{"formula": "ordered Mg0.5Cd0.5Se", "sg": "R3m, no. 160", "xc": "MACE-MPA-0 (machine-learned potential)", "V/N [Å³ per atom]": 29}
{"formula": "TaFePtPd", "sg": "I-4m2", "xc": "DFT-r2SCAN", "V/N [Å³ per atom]": 15}
{"formula": "SnTaZrSe6", "sg": "P3m1, no. 156", "xc": "r²SCAN+D3(BJ)", "V/N [Å³ per atom]": 25}
{"formula": "Re2S3Te", "sg": "Pm", "xc": "r²SCAN+D3(BJ)", "V/N [Å³ per atom]": 20}